Simulation summary

gaseous GaCl, name: gallium monochloride by G0W0@ωB97X-D3(BJ)//ωB97X-D3(BJ) (remark: not checked against measurements) => E_B of occupied level 2 (numbered from the HOMO, degenerate levels grouped) 11.4 eV, E_B of occupied level 3 (numbered from the HOMO, degenerate levels grouped) 14.2 eV, E_B of occupied level 4 (numbered from the HOMO, degenerate levels grouped) 24.2 eV, E_B of occupied level 5 (numbered from the HOMO, degenerate levels grouped) 26.7 eV, E_B of occupied level 6 (numbered from the HOMO, degenerate levels grouped) 27.1 eV
amorphous In-Ga-Zn-O (In:Ga:Zn = 5:1:3), O atom (bonded to 2 In and 1 Zn; 1.72 Å from the defect) at interstitial H (charge +1; as a hydroxyl; nearest metals Zn at 2.3 Å, Zn at 2.4 Å, Zn at 2.6 Å, In at 2.8 Å and Zn at 3.0 Å) by HSE06 on r²SCAN geometries (remark: such values missed their lab check; a learned potential made the glass) => ¹⁷O quadrupolar coupling constant C_Q 3.36 MHz
wurtzite AlN in #186, C-Be pair (CN–BeAl), charge +1, spin 1/2, about Cs symmetry, nucleus: Al with 4 N at 1.88 to 1.90 Å, 4.93 Å from the atom with the most spin, mean of 2 alike by DD-PBE0 on HSE06 geometries (remark: this charge is never the stable one) => aluminum-27 nuclear quadrupole coupling eQV_zz/h 1.93 MHz, atomic spin population (Voronoi partitioning) 0.004 electrons
amorphous In-Ga-Zn-O (In:Ga:Zn = 2:1:3), hydroxyl's O at interstitial H (charge +1) by LAK with a full core hole on r²SCAN geometries (remark: such values missed their lab check; a learned potential made the glass; some sites include a lasting rearrangement of the glass) => site-averaged O K-edge onset shift ΔE_onset (29 sites, relative to the same atom in the defect-free cell) 1.87 eV, edge-onset shift ΔE in the O K-edge absorption spectrum versus the same atom in the defect-free host, lowest of 29 sites 1.15 eV, displacement of the oxygen K-edge absorption threshold energy from the same atom's defect-free value, maximum over 29 sites 2.64 eV, site-to-site variation in the shift of the oxygen K-edge onset (1σ, 29 sites) 0.34 eV, ΔE_onset at the O K absorption edge (same atom, with defect minus without), mean over the 8 sites with 2 In + 1 Zn coordination 1.83 eV, mean change in the O K-edge absorption threshold of each atom on introducing the defect, over the 3 O atoms bonded to 3 In 2.20 eV
3C-SiC in F-43m, Be on Si's site, net spin 2 μB at charge 0 and 1 μB at charge -1 by DD-r²SCAN (remark: the spin is unsure; such values missed their lab check) => vertical emission energy for radiative capture of an electron by the defect in charge state 0 1.45 eV, vertical photoionisation energy for hole release from charge state 0 1.15 eV
Al2O3/4H-SiC(0001), O atom (bonded to 3 Al at 1.79 to 1.96 Å; 4.8 Å from the defect's centre; 4.0 Å into the amorphous Al2O3 from the interface at the C face (000-1) of 4H-SiC) at an O vacancy (charge -2; 1.8 Å into the amorphous Al2O3 from the interface at the C face (000-1) of 4H-SiC) in a stack by r²SCAN ΔSCF on HSE06 geometries (remark: atoms' shifts narrowly missed their lab check; one small model of the interface) => O 1s chemical shift from the average binding energy in the bulk-like region of the amorphous Al2O3 in the absence of the defect -0.61 eV
Nb2N in P-31m, V migration by the interstitial mechanism by optB86b-vdW on r²SCAN geometries (remark: not checked against measurements) => migration barrier within the (001) plane 0.41 eV, E_m (3D), upper bound 0.64 eV, solution energy at the highest saddle point, relative to bulk V 5.97 eV, ΔE (true interstitial − most stable form, on a host atom's site) 0.00 eV, direct interstitial hopping barrier (no intermediate substitutional configuration) 0.41 eV
bixbyite In2O3 in Ia-3, Ti on In's site next to a vacancy of O, on the In site with 6 O neighbours at a mean 2.19 Å, net spin 1 μB at charge +2 and 0 μB at charge +1, in a metastable form at charge +1 by HISS (remark: a lower state was found; one charge is never the lowest (negative U); the pair isn't bound at some charges; such values missed their lab check) => optical ionization energy (vertical) for electron detrapping from charge +1 1.21 eV
zircon-type ZrSiO4, H-vacancy pair (H_i–V_Si), charge -3, atom: Zr with 8 O at 1.92 to 2.38 Å, 3.5 Å from the defect by r2SCAN meta-GGA => ground-state Bader charge of Zr 2.67 e, Zr Bader charge variation ΔQ with respect to the perfect lattice -0.08 e
the aqueous cleavage of the Si-O bond of Si(CH2Cl)(CH3)2-OSiH3 (a cluster model of a silylated oxide or low-k film) by H3PO4, 3 further explicit waters, etchant at 1 mol/L, direct path with no adduct by ωB97M-V/SMD//B3LYP-D4 (remark: this method missed its lab check) => Gibbs energy of activation at 25 °C taken as the largest increase from the reactants or any preceding minimum 103.0 kJ mol⁻¹, log10 k (Eyring, per bond, k in s⁻¹, 25 °C, 1 M etchant) -5.2, log_10 of the per-bond second-order Eyring rate constant (M⁻¹ s⁻¹) at 25 °C in the dilute limit -5.2
cubic Y2O3 in #206, Ge on the Y site (GeY), Y sublattice position coordinated by 6 O atoms, mean separation 2.28 Å, total spin magnetization 1 μB (charge state -2), 0 μB (charge state -3) by HISS (remark: this method missed its lab check) => triple acceptor level (−2/−3) above E_v 6.00 eV, triple acceptor level (−2/−3) below E_c 0.42 eV
InAs in #216, (111)[11-2] shear test under a steady hydrostatic tensile preload of 2 GPa, otherwise free to deform, stress and strain zeroed after preloading by r2SCAN meta-GGA => volume strain ε_V under 42% applied shear strain -5.7 %, volume strain ε_V under 45.5% applied shear strain -6.9 %, volume strain ε_V under 49% applied shear strain -8.1 %
hydroxylated m-HfO2(001) at a bridging OH coverage of 7.6 nm⁻², surface O atom (bonded to 2 Hf, and to Hf of the adsorbate; 0.1 Å below the adsorbate-free surface's top heavy atom; O-Hf 2.07 to 2.14 Å, O-adsorbate Hf 2.02 Å; one of 2 alike) beside the adsorbed product of the step O-H* + (O)2Hf(NEtMe)2* → (O)3Hf(NEtMe)* + HNEtMe (earlier: Hf(NEtMe)4 binds at O-H and loses NEtMe as HNEtMe, then the grafted group loses NEtMe as HNEtMe to another O-H), surface coverage 0.95 nm⁻² by PBEsol ΔSCF on r²SCAN+rVV10 geometries (remark: its lab check passed, but had no case like this; the product may have lower forms) => O 1s BE (vs. E_vac of the adsorbate-free surface, one-point calibration to experiment) 535.18 eV, O 1s binding energy shift relative to the substrate peak -0.22 eV
single H atom on a freestanding 1H-WSe2 monolayer with one Se vacancy in the top surface, arriving from the lower side, at its landing site by rev-vdW-DF2 on r²SCAN+rVV10 geometries => total spin magnetic moment 1 Bohr magnetons
monoclinic ZrO2 in #14, O-Nb pair (O_i–Nb_Zr), q = 0, S = 1/2, approximately C1 symmetry by r²SCAN on HSE06 geometries (remark: this charge is never the stable one) => spin population summed over all Nb atoms 0.00 electrons, spin population summed over all O atoms 1.04 electrons, spin population summed over all Zr atoms -0.04 electrons
ZrC in #225, Mg on the Zr site (MgZr) by r2SCAN meta-GGA (remark: not checked against measurements) => heat of solution of magnesium (references: bulk Mg and bulk Zr) 4.63 eV